Calculated properties

crystal	symmetry	system	theory	result
diamond cubic Si	-	($\mathrm{Li_{i}}$–$\mathrm{O_{i}}$) defect complex, charge +1, Cs symmetry	HSE06 at r2SCAN's lattice	mean distance from O to 2 Si neighbours (for the defect's O, 64-site cell, one k-point) 1.644 Å; bond length Li-O (at the defect, 64-site cell, one k-point) 1.841 Å
beta-Si3N4	P63/m	O on N's site next to interstitial O, charge 0, Cs symmetry	DFT-r2SCAN	mean distance from O to 2 Si neighbours (for the defect's O with the longer distance to its nearest Si) 1.648 Å; bond length O-Si (the shortest at the defect) 1.630 Å; net spin moment 1 μB